First-principles data

OFR2 gives isoferroplatinum (FePt3) (remark: in its own antiferromagnetic order) a magnetic moment of 0.0 Bohr magnetons per atom. In the lab, FePt3 (disordered fcc, Fm-3m) shows a saturation moment per atom of 1 μB (disordered by cold working, low temperature). rVV10 gives NbFeSb [F-43m] a formation energy from the elements of -0.3 eV per atom.